Simulation summary

r2SCAN+rVV10 run on CF3COOH on the bare rhodium (111) surface, undissociated, 1.01 molecules/nm² finished: shortest O_ads–Rh_surf bond distance = 2.05 Å, shortest C_ads–Rh_surf bond distance = 2.06 Å, largest change in C–O bond distance upon adsorption = 0.149 Å, largest change in C–F bond distance upon adsorption = 0.014 Å, largest Δd(C-C) on adsorption = -0.007 Å